Calculated properties

formula & symmetry & case & method & remark & result \\
\hline
Ga2NAs & P3m1 & - & PBEsol+D3(BJ) & - & electronic density of states near the Fermi level (within about 0.2 eV) 0.135 states/eV per atom \\
Ag3Pd & Pm-3m & (111) surface, 11.8 Å film & RPBE & - & calculated electronic band gap 0.0 eV \\
hcp Ag(0001) surface & - & 9.5 Å slab & DFT-r2SCAN & - & average nearest-neighbor distance 2.888 angstrom; z$_{max}$ − z$_{min}$ of the slab's atomic positions 7.119 angstrom; minimum interatomic distance 2.888 angstrom \\
TiPdGe & P-62m & (10-10) surface, 7.6 Å film & DFT-PBEsol & - & work function φ 4.3 eV \\
tetragonal Ga$_3$SbS$_4$(100) surface & I4/mmm & 5.5 Å slab & SevenNet-0 (machine-learned potential) & - & surface energy γ -0.1 J/m² \\
monoclinic Cd$_6$SeS$_5$ & Cm & - & r2SCANh & doubtful: it includes the strain energy of another functional's geometry & energy of mixing ΔE$_{mix}$ (reference states: CdSe and CdS, both in space group F$\bar{4}$3m) 2.413 meV atom⁻¹ \\
orthorhombic Sn$_3$VO$_8$ & Immm & - & DFT-r2SCAN & - & atomic volume 12 Å³ per atom \\
rhombohedral SnPbSTe(11$\bar{2}$0) surface & R3m & 6.6 Å slab & HSE06@PBE & - & ionisation energy 4.7 eV \\